Simulation summary

| compound | symmetry | case | functional | remark | isotropic ¹¹⁹Sn hyperfine coupling a [MHz] | axial ¹¹⁹Sn hyperfine coupling b (A∥ = a + 2b) [MHz] |
|---|---|---|---|---|---|---|
| rutile SnO2 | P42/mnm | N on O's site next to N on O's site, charge -1, spin 1/2, about Cs symmetry, nucleus: Sn with 6 O at 2.04 to 2.07 Å, 4.7 Å from the atom with the most spin | hybrid DFT (HSE06) | the isotropic part lacks core polarization | 22.7 | 0.60 |